Within HISS, TiRhCu4 (F-43m) is found to have a calculated bandgap of 0.00 eV.
Within HSE06, MgBe4S2Se3 (Imm2) (lattice parameters set to CdBe4S2Se3 values) is found to have a calculated bandgap of 3.51 eV.
Within LAK, ZrPt2Ag (I4/mmm) is found to have a calculated bandgap of 0.00 eV.
Experimentally, SrAl4O7 (C2/c) has an optical gap of 5.11 eV (powder, doped with 15% Dy3+, combustion synthesis, UV absorption). Within HSE06, strontium dialuminate (C2/c) (+2% biaxial strain parallel to (001)) is found to have a calculated bandgap of 5.29 eV.
LiAgSe (P63/mmc) was studied in N12-SX, where its calculated bandgap equals 0.52 eV.
Within HSE06, Ta3Nb2Rh (P4/mmm) is found to have a calculated bandgap of 0.00 eV.
Within HSE06, BaRh2GeAs (I4mm) (-1.5% biaxial strain in the (001) plane) is found to have a calculated bandgap of 0.00 eV.
Measurements on unstrained Y2BiO2 (I4/mmm) find a band gap of 0 eV (a metal, no gap). Within WC, Y2BiO2 (I4/mmm) (+1.2% biaxial strain in the (100) plane) is found to have a calculated bandgap of 0.00 eV.
Mg2CdO3 (Cmcm) (lattice parameters set to Mg2ZnO3 values) was studied in HSE06, where its calculated bandgap equals 3.02 eV.
Within HSE06, Ta2MoN3 (R32) is found to have a calculated bandgap of 0.00 eV.
Ta4AsP7 (P1) was studied in HSE06, where its calculated bandgap equals 0.00 eV.
Within r²SCAN, CdInPSe (R3m) (lattice parameters set to CdInPS values) is found to have a calculated bandgap of 1.21 eV.
LaYPdGa (Amm2) was studied in r²SCAN, where its calculated bandgap equals 0.00 eV.
When PbSe (cubic, Fm-3m) at ambient pressure is measured, the band gap is 0.27 eV (300 K). Within r2SCANh+SOC, rock-salt lead selenide (Fm-3m) (at 2 gigapascals) is found to have a calculated bandgap of 0.16 eV.
Within evGW@r2SCAN, H2HgNCl (Pmma) (uniaxial strain ε = -1% along [010]) is found to have a calculated bandgap of 5.48 eV.
Cd5PbSSe5 (R3) was studied in TASK, where its calculated bandgap equals 1.61 eV.
SrInGeH (P3m1) (lattice parameters set to SrInSnH values) was studied in HSE06, where its calculated bandgap equals 0.46 eV.
Within r2SCANh, SrAlSiN3 (P21) is found to have a calculated bandgap of 4.57 eV.
SrAu2AgZn2 (P-3m1) was studied in HSE06, where its calculated bandgap equals 0.00 eV.
CrSnO2 (P63/mmc) was studied in LDA, where its calculated bandgap equals 0.00 eV.
Within LDA, ordered Ge0.875Si0.125 (P-43m) (remark: doubtful: the gap is so narrow that the bands may be crossed or inverted) is found to have a calculated bandgap of 0.11 eV.
Experimentally, MnO (manganosite, Fm-3m) has a band gap of 3.6 eV. Within HSE06, MnO (Cmc21) is found to have a calculated bandgap of 1.96 eV.
In the lab, unstrained Ta (Im-3m) shows a band gap of 0 eV (a metal, no gap). Within MS-B86bl, bcc tantalum (-1% biaxial strain parallel to (111)) is found to have a calculated bandgap of 0.00 eV.
Within HSE06, In2AlGaSe4 (P1) (-1.6% biaxial strain in the (001) plane) is found to have a calculated bandgap of 0.48 eV.